Formula & Case & Method & Remark & O 1s binding energy shift in the initial-state approximation, relative to the O mean in the pristine film [eV] & Initial-state ΔBE(O 1s) vs. the same atom without the defect [eV] \\
\hline
amorphous mixed oxide of indium, gallium and zinc in the atomic proportions 1:3:2 & O atom (bonded to 1 In, 1 Ga and 1 Zn; 3.26 Å from the defect) at interstitial H (charge +1; as a hydroxyl; nearest metals Zn at 2.3 Å, In at 2.6 Å, Ga at 2.8 Å, Zn at 2.9 Å and Ga at 2.9 Å) & r²SCAN & not checked against measurements; a learned potential made the glass; includes a lasting rearrangement of the glass; without the cell's charged background, about 0.2 eV higher per unit of positive charge; with the core hole its sign may differ & -0.33 & -0.27 \\
amorphous Ga-Zn oxide (Ga:Zn = 1:1) & O atom (bonded to 1 Ga and 2 Zn; 2.83 Å from the defect) at an O vacancy holding one H (charge +1; as H on metal; the missing O was bonded to 3 Ga; nearest metals Ga at 1.9 Å, Ga at 2.4 Å, Ga at 2.8 Å, Zn at 2.9 Å and Zn at 3.4 Å) & r²SCAN & not checked against measurements; a learned potential made the glass; without the cell's charged background, about 0.2 eV higher per unit of positive charge; with the core hole its sign may differ & -0.04 & -0.18 \\
amorphous InGaZnO$_{4}$ quenched at 270 K/ps & O atom (bonded to 2 Ga and 1 Zn; 3.62 Å from the defect) at an O vacancy with one H 3.5 Å away (charge -1; as H on metal; the missing O was bonded to 1 In and 3 Zn; the metals nearest to the vacant site are In at 1.6 Å, In at 1.8 Å, Zn at 2.0 Å, Zn at 3.6 Å and In at 3.9 Å) & r²SCAN & not checked against measurements; a learned potential made the glass; metals trap two of the electrons, and in HSE06 such forms are almost never as stable as charge +1; includes a lasting rearrangement of the glass; without the cell's charged background, about 0.2 eV higher per unit of positive charge; with the core hole its sign may differ & 0.33 & 0.26 \\
non-crystalline In-Zn oxide of metal composition In:Zn = 2:1 & O atom (bonded to 2 In and 2 Zn; 3.04 Å from the defect) at an O vacancy (charge +2; the missing O was bonded to 3 In; nearest metals In at 2.3 Å, In at 2.7 Å, In at 2.8 Å, Zn at 2.9 Å and Zn at 3.0 Å) & r²SCAN & not checked against measurements; a learned potential made the glass; includes a lasting rearrangement of the glass; without the cell's charged background, about 0.2 eV higher per unit of positive charge; with the core hole its sign may differ & 0.29 & 0.17 \\